First-principles data

Compound	Symmetry	Case	Method	Remark	Lowest plasmon energy (best-conducting or mean polarization) [eV]
Li16In2S7	I4/mmm	wavelength: 633, thickness: 10	r2SCAN, for the best-conducting or the mean polarisation	-	1.30
Zr2S	Pnnm	-	r2SCAN+rVV10, for the best-conducting or the mean polarisation	above a zero of ε1 at 4.17 eV that is too damped to count	19.86
Sc3Ti2N5	C2/m	-	r2SCAN, for the best-conducting or the mean polarisation	-	1.86
LiMg2Pt2Ge2	P-4m2	wavelength: 633, thickness: 10	PBEsol, for the best-conducting or the mean polarisation	-	2.33
Y6NiCu5Si6	P-62m	wavelength: 633, thickness: 10	PBEsol, for the best-conducting or the mean polarisation	above a zero of ε1 at 0.41 eV that is too damped to count	14.71
BaGe3	P63/mmc	-	r2SCAN+rVV10, for the best-conducting or the mean polarisation	-	11.73
Na2ReP2	Ibam	-	r2SCAN+rVV10, for the best-conducting or the mean polarisation	-	6.65
CsSn5	P6/mmm	wavelength: 633, thickness: 10	PBEsol, for the best-conducting or the mean polarisation	-	10.35
Pt4Al5Si3	I-42m	-	r2SCAN, for the best-conducting or the mean polarisation	-	2.53
SnSbTe2	R-3m	-	r2SCAN, for the best-conducting or the mean polarisation	-	15.88
RbAuC4	Fmmm	-	r2SCAN+rVV10, for the best-conducting or the mean polarisation	-	1.59
Zr5CdP4	P-3m1	-	r2SCAN, for the best-conducting or the mean polarisation	-	18.15
PdAuTe4	P2/m	-	r2SCAN+rVV10, for the best-conducting or the mean polarisation	above a zero of ε1 at 7.60 eV that is too damped to count	17.96
Mg4In4Sn	I4/mmm	-	r2SCAN, for the best-conducting or the mean polarisation	-	11.95
ZrHCl	R-3m	-	r2SCAN, for the best-conducting or the mean polarisation	-	4.30
Sr2Mg2Au	Immm	wavelength: 350, thickness: 10	PBEsol, for the best-conducting or the mean polarisation	-	8.56
Cu4Te3Se	Pmm2	-	r2SCAN+rVV10, for the best-conducting or the mean polarisation	-	2.47
BaRhSn2Sb	I4mm	wavelength: 633, thickness: 10	PBEsol, for the best-conducting or the mean polarisation	-	12.03
Li4Hg	I4/m	-	r2SCAN, for the best-conducting or the mean polarisation	-	7.29
AgO	P6222	-	r2SCAN, for the best-conducting or the mean polarisation	above a zero of ε1 at 1.98 eV that is too damped to count	5.35
Y2BiO2	I4/mmm	-	r2SCAN+rVV10, for the best-conducting or the mean polarisation	-	2.32
niobium monotelluride (NbTe)	Fm-3m	wavelength: 633, thickness: 10	PBEsol, for the best-conducting or the mean polarisation	-	19.21
ZrCuSiP	P4/nmm	-	r2SCAN+rVV10, for the best-conducting or the mean polarisation	-	19.00
HfCuSiP	P4/nmm	wavelength: 633, thickness: 10	r2SCAN, for the best-conducting or the mean polarisation	-	19.42